TASK run on tetragonal ordered Ba0.75Ca0.25Se in P4/mmm finished: hole effective mass (harmonic mean over directions) = 0.596 m0